3C-SiC (F-43m), W on C's site, charge +4, W relaxed off the site, like an interstitial beside a vacancy, no free-carrier scattering, 1e20 defects/cm³, 300 K, relaxation-time approximation by HSE06 (partly with r2SCAN force constants) + T-matrix and Boltzmann transport (remark: the same calculation in r2SCAN missed its lab check on dopants that give free carriers; the defect's scattering is probably a little low; may not be converged in the phonon mesh) -> frequency at which the cumulative κ_L reaches 50% of its total 1.9 THz, MFP below which phonons contribute 50% of the lattice thermal conductivity 990 nm
tetragonal RbCu4Se3 (P4/mmm), structure optimized with r2SCAN by r2SCAN + SOC -> ρλ along the a axis at constant λ 24.4 ×10⁻¹⁶ Ω m², ρλ along the c axis at constant λ 140 ×10⁻¹⁶ Ω m², ρ·λ (constant-MFP model, with ρ taken as 3/Tr σ) 33.6 ×10⁻¹⁶ Ω m²
CH3CH2CHCH2/Rh(111) by detailed balance with unit sticking on r2SCAN+rVV10//rev-vdW-DF2 (remark: the same calculation in rev-vdW-DF2 missed its lab check on binding energies; the slab's lower magnetic state isn't used) -> base-10 logarithm of the desorption rate constant in s⁻¹ at 200 °C -0.7, base-10 logarithm of the desorption rate constant in s⁻¹ at 300 °C 2.5, base-10 logarithm of the desorption rate constant in s⁻¹ at 400 °C 4.6
low-density a-InGaZnO4 (ρ = 5.53 g/cm³), O atom (neighbours Ga at 1.81 Å (which has 4 O), Zn at 2.11 Å (4 O), In at 2.24 Å (4 O), In at 2.49 Å (5 O); 2.14 Å from the defect) at an O vacancy (charge +2; the missing O was bonded to 2 In and 1 Ga; nearest metals In at 2.2 Å, Ga at 2.3 Å, In at 2.4 Å, In at 3.3 Å and Ga at 3.6 Å) by r2SCAN ΔSCF (remark: not checked against measurements; a learned potential made the glass; without the cell's charged background, about 0.2 eV higher per unit of positive charge) -> ΔBE(O 1s) relative to the O mean in the defect-free film 0.94 eV
aqueous cleavage of the B-O bond of [B(OH)2F-OSiH3]⁻ (a cluster model of borosilicate glass) by water, 3 further explicit waters, in pure water, dissociative path by ωB97M-V/SMD//B3LYP-D4 (remark: this method missed its lab check; the change with temperature is unreliable) -> Gibbs free energy barrier at 80 °C (largest rise from the reactants or any preceding minimum) 73.0 kJ mol⁻¹, log10 of the per-bond transition state theory rate in s⁻¹ at 80 °C in pure H2O 2.1, Gibbs free energy barrier at 160 °C (largest rise from the reactants or any preceding minimum) 85.6 kJ mol⁻¹, log10 of the per-bond transition state theory rate in s⁻¹ at 160 °C in pure H2O 2.6
corundum-type Ga2O3, Y(Ga) defect, charge state q = 0 by PBEsol -> smallest eigenvalue of the on-site force-constant matrix of Y 14.7 eV/Å², middle eigenvalue of the on-site force-constant matrix of Y 23.3 eV/Å², Y self-force constant along the stiffest principal axis 23.3 eV/Å²
dissociation C3H4N2 ⇌ C3H3N2⁻ + H⁺ in water, ligand, in any protonation state: pyrazole by r2SCAN-D4/SMD//B3LYP-D4 with 12 explicit outer waters (remark: the method's mean absolute error on like measurements is 2.0 log units) -> ionisation constant pKa at 25 °C 11.1
cubic W (Im-3m), under equibiaxial tensile strain in the (111) plane, relaxed along the normal by r2SCAN (remark: past the first instability in r2SCAN) -> energy relative to the unstrained crystal at 12% in-plane biaxial strain 667.4 meV/atom, energy relative to the unstrained crystal at 14% in-plane biaxial strain 870.2 meV/atom, energy relative to the unstrained crystal at 16% in-plane biaxial strain 1086.1 meV/atom, energy relative to the unstrained crystal at 18% in-plane biaxial strain 1310.9 meV/atom, energy relative to the unstrained crystal at 20% in-plane biaxial strain 1540.4 meV/atom, energy relative to the unstrained crystal at 22% in-plane biaxial strain 1771.2 meV/atom
gaseous CoCp(CO)(NMe3) by ωB97M-V//PBE0-D3(BJ) (remark: a ground state's spin is unsure) -> ground-spin-state multiplicity 3
(0001) surface of α-Al2O3 with 7.3 HCl per nm² adsorbed on the clean surface, surface area of 1.37 nm² per cell by r2SCAN+rVV10 (remark: a rebuilt layer, which a real surface needn't reach) -> initial-state mean Bader charge of the surface oxygen atoms that go on to bond 1 added H -1.71 e, mean atoms-in-molecules (AIM) Bader charge after the modification for surface O having 1 added H in its coordination shell -1.52 e, average initial length of the O–Al back bonds left unbroken by the modification, for surface O atoms that bond to 1 added H 1.804 Å, d_bb(O–Al), mean over intact back bonds, after modification, surface O bonded to 1 added H 1.939 Å
polar orthorhombic HfO2 (space group 29) with cation-site Al at 18.8% and compensating O vacancies on 4.69% of the O sublattice, zero stress, one Hf26Al6O61 special quasirandom structure (SQS) by r2SCAN+rVV10 (remark: the polar phase is strongly distorted) -> mean Z* of Al 3.22 e, mean Z* of Hf 5.07 e, mean Z* of O -2.48 e
amorphous Si3N4 with 4.3 NH2 and 4.3 NH per nm², etch step (*N)3Si(NH2) + HF(g) → (*N)2SiF(NH2) + *NH (HF breaking the Si-N back bond), at the Si that starts bonded to N at 1.72, N at 1.75, N at 1.77 and N at 1.77 Å, whose 1.77 Å bond breaks, 1.16 nm² cell by r2SCAN+rVV10 (remark: its edge-sharing tetrahedra may be unusually reactive; one patch of a glass that a learned potential made; one site of one small amorphous model; the surface is metastable, as it has a lower form) -> change in zero-point energy from the separated reactants to the product 0.13 eV
substrate-free 1L 2H-MoS2 containing an intralayer S interstitial by r2SCAN+rVV10 (remark: the same atoms are lower as another defect; such values missed their lab check) -> (2+/+) thermodynamic transition level above the valence band edge -0.22 eV, (2+/+) thermodynamic transition level below the conduction band edge 1.99 eV, ε(+2/+1) vs. vacuum -6.38 eV, (+/0) thermodynamic transition level above the valence band edge 0.42 eV, donor ionization energy (+/0) 1.34 eV, ε(+1/0) vs. vacuum -5.74 eV
cubic NiAl (Pm-3m), freestanding 1.07 nm (111) film, 13-atomic-layer slab, Al termination on both surfaces, ordered N overlayer adsorbed on the upper one at a coverage of 7.1 atoms/nm², 300 K, current ∥ [1-21] by PBEsol on rescaled r2SCAN geometries (remark: not checked against measurements) -> Sharvin conductance per unit width with E_F shifted by -0.2 eV 9.43 G₀/nm, Sharvin conductance per unit width with E_F shifted by -0.1 eV 9.58 G₀/nm, Sharvin conductance per unit width with E_F shifted by +0.1 eV 8.18 G₀/nm, Sharvin conductance per unit width with E_F shifted by +0.2 eV 7.58 G₀/nm
gaseous ZnMe(SMe), name: (methanethiolato)(methyl)zinc by ωB97M-V//ωB97X-D3(BJ) (remark: the ion is at best metastable) -> Zn 4s AO contribution to the excess-electron MO (optimized anion) 42 %, C 2p AO contribution to the excess-electron MO (optimized anion) 10 %, S 3p AO contribution to the excess-electron MO (optimized anion) 7 %, C 2s AO contribution to the excess-electron MO (optimized anion) 4 %, proportion of the added electron's orbital lying outside the occupied shells of the free atoms at the optimized anion geometry 32 %, rms radius of the added electron's orbital at the anion equilibrium geometry 2.4 Å
non-crystalline In–Ga–Zn oxide with [In]:[Ga]:[Zn] = 1:3:2, O atom (neighbours Ga at 1.85 Å (which has 4 O), Ga at 1.86 Å (3 O), In at 2.15 Å (5 O); 3.1 Å from the defect) at an O vacancy holding one H (charge 0; as H on metal; the missing O was bonded to 3 Ga; nearest metals Ga at 1.7 Å, Ga at 2.0 Å, Ga at 2.1 Å, Ga at 3.4 Å and Ga at 3.6 Å) by LAK on r2SCAN geometries (remark: not checked against measurements; a learned potential made the glass; this form is never the stable one in HSE06) -> ¹⁷O isotropic hyperfine coupling constant -68.0 MHz, smallest-magnitude ¹⁷O A-tensor principal component -47.0 MHz, ¹⁷O hyperfine tensor eigenvalue of second-largest magnitude -47.0 MHz, ¹⁷O hyperfine tensor eigenvalue of greatest magnitude -110 MHz